DFT results

r²SCAN gives K3Ta2NbO9 (P4/mmm, #123) (+2.25% shear strain between [100] and [001]) a calculated band gap of 1.99 eV.